First-principles data

According to DFT-LDA, Sn substituting for Ge in BaIn4Ge2 (P42/mnm) (1 in 8) (remark: doubtful: it includes the strain energy of another functional's geometry) has a substitution energy E_sub of -0.1 eV. According to vdW-DF3-opt2, the (110) surface of TaMoNiAl (F-43m) (8.7 Å film) has a vacuum work function of 4.6 eV. At the r2SCAN+SOC level, ScTi2Ga4 (I4/mmm) (remark: doubtful: it includes the strain energy of another functional's geometry) shows a ΔE_f of -0.6 eV atom⁻¹. At the HSE12 level, the (10-10) surface of LaZrPd2Sb2 (P-3m1) (7.9 Å film) shows an average DOS within approximately ±0.2 eV of the Fermi level of 0.372 states/eV per atom. At the HSE06 hybrid DFT level, Cl substituting for Se (site 3 of 3) in Mg3Zn5S5Se3 (Pm) (1 in 6) shows a theoretical largest spacing between adjacent energy levels near the Fermi level of 2.770 eV and a theoretical E_gap (HOMO-LUMO) of 0.000 eV. According to r2SCAN0, Hg_Se× in ordered Hg₀.₅Zn₀.₅Se (P4̄m2, No. 115) (32 atoms per supercell) has a theoretical largest spacing between adjacent energy levels near the Fermi level of 1.417 eV and a theoretical E_gap (HOMO-LUMO) of 1.417 eV. According to HSE12, Ru4NiAl3Ge2 (C2/m) (remark: doubtful: it includes the strain energy of another functional's geometry) has a ΔH_mix relative to Ru₄NiGe₅ (C2/m) and Ru₄NiAl₅ (C2/m) of -111.9 meV/atom. At the GGA-PBEsol level, the AsRhSr (112̄0) surface (P6₃/mmc, No. 194) (4.2 Å slab) shows a surface energy σ of 1.1 J/m^2. According to PET-OMat-S (machine-learned potential), Cu_Al× (8-fold site) in Al₄Co₃Cu (P4/mmm, No. 123) (32-atom supercell, referenced to the pure elements) has a formation enthalpy of 1.6 eV. At the r2SCAN meta-GGA level, Ba4SiCl4 (C2/m) shows a volume per atom of 40 Å³ per atom. At the GGA-PBEsol level, As₈Sc₃Y₅ (R3̄m, No. 166) shows a C44 of 70.27 GPa, a ν_VRH of 0.242, a polycrystalline longitudinal sound velocity of 5.353 km s⁻¹, a polycrystalline transverse sound velocity of 3.121 km s⁻¹ and a Θ_D (elastic) of 366.2 K. At the GGA-PBEsol level, the FeGaIrTi (110) surface (F4̄3m, No. 216) (10.5 Å slab) shows a theoretical bandgap of 0.0 eV.